DFT results

## amorphous-phase InGaZnO$_{4}$, O atom (bonded to 1 In and 3 Zn; 3.71 Å from the defect) at interstitial H (charge +1; as a hydroxyl; nearest metals Ga at 2.3 Å, Ga at 2.4 Å, Zn at 2.6 Å, Zn at 2.6 Å and Ga at 2.9 Å)
DFT (r2SCAN) results
remark: not checked against measurements; a learned potential made the glass; without the cell's charged background, about 0.2 eV higher per unit of positive charge; with the core hole its sign may differ
initial-state O 1s core-level binding energy shift relative to the O average in the defect-free film: -0.52 eV
O 1s binding energy shift without final-state effects, relative to the same atom in the absence of the defect: 0.16 eV